Computed values

BaPt4Mg (F-43m)
functional: hybrid DFT (HSE06)
Poisson's ratio (Hill average): 0.381
longitudinal speed of sound in a polycrystal: 3.649 km/s
transverse speed of sound in a polycrystal: 1.602 km/s
elastic Debye temperature: 201.0 K

Sr2ScNbO6 (Fm-3m)
functional: DFT-PBEsol
Poisson's ratio (Hill average): 0.253
longitudinal speed of sound in a polycrystal: 7.516 km/s
transverse speed of sound in a polycrystal: 4.324 km/s
elastic Debye temperature: 606.8 K

Ca1 Sn2 Y1 (Amm2)
functional: DFT-PBEsol
Poisson's ratio (Hill average): 0.267
longitudinal speed of sound in a polycrystal: 4.221 km/s
transverse speed of sound in a polycrystal: 2.380 km/s
elastic Debye temperature: 260.7 K

V2CrS6 (P-31m)
functional: rVV10
Poisson's ratio (Hill average): 0.251

Cs2SrCdCl6 (Fm-3m)
functional: DFT-PBEsol
Poisson's ratio (Hill average): 0.320
longitudinal speed of sound in a polycrystal: 3.505 km/s
transverse speed of sound in a polycrystal: 1.803 km/s
elastic Debye temperature: 190.5 K

NaYOsH6 (F-43m)
functional: PBEsol+D3(BJ)
Poisson's ratio (Hill average): 0.234
longitudinal speed of sound in a polycrystal: 4.848 km/s
transverse speed of sound in a polycrystal: 2.858 km/s
elastic Debye temperature: 452.1 K

Ag1 Ga1 Zr1 (Amm2)
functional: DFT-PBEsol
Poisson's ratio (Hill average): 0.289
longitudinal speed of sound in a polycrystal: 4.953 km/s
transverse speed of sound in a polycrystal: 2.696 km/s
elastic Debye temperature: 343.2 K

Ir7 Ta1 (Fm-3m)
functional: HSEsol
Poisson's ratio (Hill average): 0.227
longitudinal speed of sound in a polycrystal: 5.783 km/s
transverse speed of sound in a polycrystal: 3.435 km/s
elastic Debye temperature: 469.0 K

In1 O1 Sc3 (Pm-3m)
functional: DFT-PBEsol
Poisson's ratio (Hill average): 0.233
longitudinal speed of sound in a polycrystal: 6.233 km/s
transverse speed of sound in a polycrystal: 3.675 km/s
elastic Debye temperature: 471.5 K

Sr2LiSi (Amm2)
functional: DFT-PBEsol
Poisson's ratio (Hill average): 0.275
longitudinal speed of sound in a polycrystal: 3.928 km/s
transverse speed of sound in a polycrystal: 2.188 km/s
elastic Debye temperature: 232.5 K

ordered CsCd₀.₅Zn₀.₅F₃ (Fm-3m)
functional: GAM
Poisson's ratio (Hill average): 0.298
longitudinal speed of sound in a polycrystal: 4.261 km/s
transverse speed of sound in a polycrystal: 2.285 km/s
elastic Debye temperature: 292.5 K

cesium lithium sulfate (F-43m)
functional: vdW-DF2
Poisson's ratio (Hill average): 0.273
longitudinal speed of sound in a polycrystal: 4.690 km/s
transverse speed of sound in a polycrystal: 2.622 km/s
elastic Debye temperature: 333.6 K

Os2 Sn1 Ti1 (Fm-3m)
functional: HISS
Poisson's ratio (Hill average): 0.259
longitudinal speed of sound in a polycrystal: 5.788 km/s
transverse speed of sound in a polycrystal: 3.303 km/s
elastic Debye temperature: 441.4 K

Al2 Cu1 Ni1 (Cm)
functional: DFT-PBEsol
Poisson's ratio (Hill average): 0.306
longitudinal speed of sound in a polycrystal: 6.319 km/s
transverse speed of sound in a polycrystal: 3.339 km/s
elastic Debye temperature: 479.8 K

Au1 Hf1 Mg2 (F-43m)
functional: hybrid DFT (HSE06)
Poisson's ratio (Hill average): 0.306
longitudinal speed of sound in a polycrystal: 3.982 km/s
transverse speed of sound in a polycrystal: 2.107 km/s
elastic Debye temperature: 261.9 K

Au4 In5 Mg3 (P-43m)
functional: DFT-PBEsol
Poisson's ratio (Hill average): 0.345
longitudinal speed of sound in a polycrystal: 3.497 km/s
transverse speed of sound in a polycrystal: 1.703 km/s
elastic Debye temperature: 202.2 K

Cu7 Ni1 (Fm-3m)
functional: DFT-PBEsol
Poisson's ratio (Hill average): 0.335
longitudinal speed of sound in a polycrystal: 5.308 km/s
transverse speed of sound in a polycrystal: 2.643 km/s
elastic Debye temperature: 395.1 K

Pd1 Pt1 Rh1 Sc1 (Pmmm)
functional: DFT-PBEsol
Poisson's ratio (Hill average): 0.300
longitudinal speed of sound in a polycrystal: 5.131 km/s
transverse speed of sound in a polycrystal: 2.743 km/s
elastic Debye temperature: 369.4 K

Cs3NaTe (Pm-3m)
functional: DFT-PBEsol
Poisson's ratio (Hill average): 0.293

H1 Na2 P1 (I4mm)
functional: DFT-PBEsol
remark: doubtful: two programs disagree under PBEsol
Poisson's ratio (Hill average): 0.266

Bi1 Ir1 Ti1 (F-43m)
functional: DFT-PBEsol
Poisson's ratio (Hill average): 0.353
longitudinal speed of sound in a polycrystal: 4.210 km/s
transverse speed of sound in a polycrystal: 2.004 km/s
elastic Debye temperature: 246.4 K

Al1 Ir1 Mo1 W1 (F-43m)
functional: hybrid DFT (HSE06)
Poisson's ratio (Hill average): 0.288
longitudinal speed of sound in a polycrystal: 5.755 km/s
transverse speed of sound in a polycrystal: 3.140 km/s
elastic Debye temperature: 425.6 K

Sb1 Sn1 V6 (Pm-3)
functional: DFT-PBEsol
Poisson's ratio (Hill average): 0.334
longitudinal speed of sound in a polycrystal: 5.956 km/s
transverse speed of sound in a polycrystal: 2.971 km/s
elastic Debye temperature: 406.2 K

Sb1 Sc3 (Pm-3n)
functional: DFT-PBEsol
Poisson's ratio (Hill average): 0.267
longitudinal speed of sound in a polycrystal: 5.007 km/s
transverse speed of sound in a polycrystal: 2.823 km/s
elastic Debye temperature: 334.2 K